DFT results

We ran r2SCAN+rVV10 on substitutional Cd on the Sb site in Li2RbSbBr6 (R-3) (substituted fraction x = 1/4) and found that its substitution energy E_sub is -0.02 eV. We ran r2SCAN+rVV10 on substitutional Ge on the Cr site in C15 Cr2Nb (Fd-3m) (substituted fraction x = 1/16) (remark: doubtful: it includes the strain energy of another functional's geometry) and found that its substitution energy E_sub is -1.47 eV. We ran MACE-MPA-0+D3(BJ) (machine-learned potential) on substitutional S on the Se site in AgSe2NbO7 (Cmcm) (substituted fraction x = 1/8) and found that its substitution energy E_sub is -0.92 eV. We ran PET-MAD-S 1.6 (machine-learned potential) on substitutional Bi on the As site (next to 4 Ga) in Ga2In2BAs5 (I-4m2) (substituted fraction x = 1/25) and found that its substitution energy E_sub is 1.27 eV. We ran HSE06 hybrid DFT on La substituting for Nb in ferroelectric LiNbO3 (R3c) (1 in 8) and found that its substitution energy E_sub is 4.82 eV. When substitutional Au on the Ni site (next to 8 Ni and 4 Pt) in Ni12Pt3Fe (Fmmm) (substituted fraction x = 1/24) is calculated with r2SCAN meta-GGA, the substitution energy E_sub is 0.72 eV. When substitutional Bi on the Sn site (site 2 of 2) in Sn3Te4 (R-3m) (substituted fraction x = 1/12) is calculated with DFT-LDA (remark: doubtful: it includes the strain energy of another functional's geometry), the substitution energy E_sub is 0.15 eV. We ran HSE06 hybrid DFT on Zn substituting for Al (site 1 of 2) in Ba2AlTaO6 (R-3m) (1 in 4) (remark: doubtful: it includes the strain energy of another functional's geometry) and found that its substitution energy E_sub is 6.41 eV. When substitutional Bi on the Ge site in NiIrGe2Si2 (R-3m) (substituted fraction x = 1/8) is calculated with HSE06 hybrid DFT, the substitution energy E_sub is 1.64 eV. We ran r2SCAN meta-GGA on Mg substituting for Zn in ZnTe (P6422) (1 in 12) and found that its substitution energy E_sub is -1.01 eV. When substitutional Ag on the Pd site (next to 8 Pd and 4 Ti) in Pd6TiSc (P4/mmm) (substituted fraction x = 1/24) is calculated with BEEF-vdW (remark: doubtful: it includes the strain energy of another functional's geometry), the substitution energy E_sub is 0.54 eV. We ran HSE06 hybrid DFT on substitutional Ga on the Al site (next to 9 Al and 3 Mo) in Al5Mo (R-3c) (substituted fraction x = 1/40) and found that its substitution energy E_sub is 0.31 eV. We ran r2SCAN meta-GGA on Cl substituting for Te in In4BiTe2 (I41/amd) (1 in 8) and found that its substitution energy E_sub is -0.88 eV. When substitutional Bi on the Sb site (site 1 of 2) in SnSc8Sb5 (I-4) (substituted fraction x = 1/10) is calculated with PET-OMAD-S (machine-learned potential), the substitution energy E_sub is 0.61 eV. We ran optB88-vdW on substitutional Pb on the Ta site in TaLaBa2O6 (C2/m) (substituted fraction x = 1/4) (remark: doubtful: it includes the strain energy of another functional's geometry) and found that its substitution energy E_sub is 10.13 eV. We ran PET-OMAD-S (machine-learned potential) on substitutional Al on the Si site in Ti3SiN2 (P63/mmc) (substituted fraction x = 1/8) and found that its substitution energy E_sub is 0.38 eV. When substitutional Y on the Sc site (15-fold site) in Sc5Si3 (P63/mcm) (substituted fraction x = 1/30) is calculated with OFR2 (remark: doubtful: it includes the strain energy of another functional's geometry), the substitution energy E_sub is 0.14 eV. We ran BEEF-vdW on substitutional Pb on the Al site in AlGaCu2Sc4 (R-3m) (substituted fraction x = 1/4) (remark: doubtful: it includes the strain energy of another functional's geometry) and found that its substitution energy E_sub is 0.36 eV. We ran PET-OMat-S (machine-learned potential) on substitutional Sn on the Cd site (6-fold site) in Cd5Au3 (C2/c) (substituted fraction x = 1/20) and found that its substitution energy E_sub is 0.37 eV. When substitutional Br on the Se site in a sheet of Pd2Te2SeS (substituted fraction x = 1/4) is calculated with PET-MAD-S 1.6 (machine-learned potential) (remark: doubtful: it includes the strain energy of another functional's geometry), the substitution energy E_sub is -0.14 eV. We ran SG4 on substitutional Ag on the Cu site in ZnCu2Au (Pmmm) (substituted fraction x = 1/16) (remark: doubtful: it includes the strain energy of another functional's geometry) and found that its substitution energy E_sub is 0.24 eV. When substitutional Re on the Nb site in Cr3Si-type Nb3Si (substituted fraction x = 1/24) is calculated with DFT-LDA (remark: doubtful: it includes the strain energy of another functional's geometry), the substitution energy E_sub is -0.32 eV. When substitutional P on the N site in boron nitride (F-43m) (substituted fraction x = 1/27) is calculated with BLYP (remark: doubtful: it includes the strain energy of another functional's geometry), the substitution energy E_sub is 6.45 eV. When Co substituting for Ni (site 1 of 3) in Pt5Ni3Si8 (Pm) (1 in 6) is calculated with MACE-MPA-0 (machine-learned potential), the substitution energy E_sub is -0.21 eV. We ran DFT-LDA on substitutional Br on the Te site (6-fold site) in sulphotsumoite (Bi3Te2S) (substituted fraction x = 1/12) (remark: doubtful: it includes the strain energy of another functional's geometry) and found that its substitution energy E_sub is -0.55 eV. We ran HSE06 hybrid DFT on substitutional Ti on the Hf site in HfAg2Cs2Se4 (C222) (substituted fraction x = 1/4) (remark: doubtful: it includes the strain energy of another functional's geometry) and found that its substitution energy E_sub is 0.47 eV. When Ti substituting for Cr in HfCrRuAl (F-43m) (1 in 8) is calculated with PET-OMat-S+D3(BJ) (machine-learned potential), the substitution energy E_sub is 0.12 eV. When substitutional In on the Sn site (site 3 of 3) in BiSn5Se6 (C2/m) (substituted fraction x = 1/20) is calculated with HSE06 hybrid DFT (remark: doubtful: it includes the strain energy of another functional's geometry), the substitution energy E_sub is -0.73 eV. When substitutional Br on the C site (5-fold site) in rhombohedral aluminium carbide (substituted fraction x = 1/27) is calculated with r2SCAN+D3(BJ)+SOC (remark: doubtful: it includes the strain energy of another functional's geometry), the substitution energy E_sub is 5.91 eV. When Hf substituting for Nb (site 2 of 2) in BiNbO4 (P-1) (1 in 4) is calculated with DFT (PBEsol), the substitution energy E_sub is -0.10 eV. When substitutional Pd on the Pt site (site 1 of 2) in Pt3Fe (P4/mmm) (substituted fraction x = 1/24) is calculated with HSE06 hybrid DFT (remark: doubtful: it includes the strain energy of another functional's geometry), the substitution energy E_sub is 0.18 eV. When substitutional Co on the Pt site in In6Pt (P4/mmm) (substituted fraction x = 1/4) is calculated with MACE-MPA-0 (machine-learned potential), the substitution energy E_sub is 1.51 eV.